First-principles data

When Ca7Ce8CrRe8H48 [F-43m, No. 216] is calculated with r2SCAN meta-GGA (remark: the magnetic order is undecided), the magnetic moment per atom is 0.17 μB per atom.

We ran r2SCAN meta-GGA on ZnBiSb [C2/m, No. 12] and found that its magnetic moment per atom is 0.00 μB per atom.

We ran HSE06 hybrid DFT on Gd2ZrO5 [C2/c] and found that its magnetic moment per atom is 0.00 μB per atom.

We ran r2SCAN meta-GGA on Zr2TaN3 [I4/mmm] and found that its magnetic moment per atom is 0.00 μB per atom.

When Sr2ZnSi2O7 [P-421m] is calculated with r2SCAN meta-GGA, the magnetic moment per atom is 0.00 μB per atom.

When RbLi2PSe4 [I-42m] is calculated with r²SCAN+rVV10, the magnetic moment per atom is 0.00 μB per atom.

We ran r2SCAN meta-GGA on K4Sn3Se8 [Ccce, No. 68] and found that its magnetic moment per atom is 0.00 μB per atom.

We ran r²SCAN+U on TlBa8Cr7F40 [P1, No. 1] (remark: the magnetic order is undecided) and found that its magnetic moment per atom is 0.05 μB per atom.

We ran r2SCAN meta-GGA on Ni7RhSi8 [P-1] and found that its magnetic moment per atom is 0.00 μB per atom.

We ran r2SCAN meta-GGA on YCu4Au8 [I4/mmm] and found that its magnetic moment per atom is 0.00 μB per atom.

When MgZnTeS [R3m, No. 160] is calculated with r²SCAN+rVV10, the magnetic moment per atom is 0.00 μB per atom.

We ran r2SCAN meta-GGA on smithsonite (ZnCO3) [R-3c] and found that its magnetic moment per atom is 0.00 μB per atom.

When CuRhTe4 [P2/m, No. 10] is calculated with r2SCAN meta-GGA, the magnetic moment per atom is 0.00 μB per atom.

We ran r²SCAN+U on LiFeSi3O8 [P-1, No. 2] and found that its magnetic moment per atom is 0.00 μB per atom.

We ran DFT (PBEsol) on La2Zn5In [Amm2, No. 38] and found that its magnetic moment per atom is 0.00 μB per atom.

We ran r²SCAN+D4 on NbTe5 [P21/m] (remark: the magnetic order is undecided) and found that its magnetic moment per atom is 0.04 μB per atom.

When Li24FeNb7O28 [P1, No. 1] is calculated with r2SCAN meta-GGA (remark: the magnetic order is undecided), the magnetic moment per atom is 0.00 μB per atom.

When SrSm2Se4 [I-42d, No. 122] is calculated with r²SCAN+rVV10 (remark: 4f moments left out), the magnetic moment per atom is 0.00 μB per atom.

We ran r²SCANh on ZrAsSe [Immm] and found that its magnetic moment per atom is 0.00 μB per atom.

We ran r2SCAN meta-GGA on BaPdSn3 [I4mm] and found that its magnetic moment per atom is 0.00 μB per atom.

We ran r2SCAN meta-GGA on Mg3Ir2O9 [R-3c, No. 167] and found that its magnetic moment per atom is 0.00 μB per atom.

When Cu2HgSnTeS3 [Cm, No. 8] is calculated with HSE06 hybrid DFT, the magnetic moment per atom is 0.00 μB per atom.

When Sc3Sb2Se [Immm, No. 71] is calculated with r²SCAN+rVV10, the magnetic moment per atom is 0.00 μB per atom.

We ran r2SCAN meta-GGA on La8Hf15FeIr16 [P-4m2, No. 115] and found that its magnetic moment per atom is 0.00 μB per atom.